Simulation summary

DFT-LDA gives the (001) surface of HfOS [P213] (11.3 Å film) a specific surface energy of 1.93 J m⁻².
mBJ predicts that the Ge$_{\mathrm{As}}$ defect (site 1 of 2) in As$_2$GaLiNa$_2$ [#64] (substitution level 1/8) has a net magnetic moment of the simulation cell (spin only) of 1 μ_B and a largest local spin magnetic moment μ$_{spin}$ of 0.299 μ_B.